## GeSiO4 in Imm2
DFT (LDA) results
remark: doubtful: it includes the strain energy of another functional's geometry
energy relative to the P-421m order: 6.081 meV/atom